First-principles data

CaCdO2 (P4/mmm)
functional: HSE06 hybrid DFT
atomic volume: 13.4 Å3/atom